Simulation summary

[GW (G₀W₀@LDA)] cubic perovskite BaTiO3, (001) plane strained biaxially by +0.75%: calculated band gap = 3.06 eV [expt.: unstrained BaTiO3 (Pm-3m): band gap = 3.41 eV (thermal gap from high-temperature equilibrium conductivity (above 600 C), conductivity minimum vs PO2)]
[r²SCAN] Ga2Al3Sb5 [Imm2], -2.25% biaxial strain in the (100) plane, other dimensions held: calculated band gap = 1.04 eV
[PBEsol] Ga2PSb [P-4m2] (remark: doubtful: the gap is so narrow that the bands may be crossed or inverted): calculated band gap = 0.11 eV
[r²SCAN] Hf5C4N [R-3m, no. 166], under biaxial strain of +3.6% in the (0001) plane, other dimensions fixed: calculated band gap = 0.00 eV
[PBE] ZrMoSi [P-62m, no. 189], at a pressure of 3 GPa: calculated band gap = 0.00 eV
[r²SCAN] 2H-WSe2 [P63/mmc], at 6 GPa: calculated band gap = 0.70 eV [expt.: WSe2 (2H, P63/mmc) at ambient pressure: band gap = 1.2 eV (bulk, indirect)]
[SCAN] MgZrO3 [P4mm, no. 99]: calculated band gap = 2.77 eV
[PBE] CuCd3 [Pm-3m]: calculated band gap = 0.00 eV